First-principles data

Crystal	Symmetry	System	Method	Result
Cs₂GeAs₂	Ibam, #72	neutral vacant Ge site, periodic cell with 30 atoms	HSE06 hybrid DFT	computed largest gap near E_F 0.501 eV; computed energy gap between occupied and unoccupied states 0.048 eV; net magnetic moment of the simulation cell (spin only) 4 Bohr magnetons; largest local magnetic moment (spin contribution) 0.447 Bohr magnetons
HBiSe2O6	-	sheet	HSE06 hybrid DFT	computed largest gap near E_F 5.200 eV; computed energy gap between occupied and unoccupied states 5.200 eV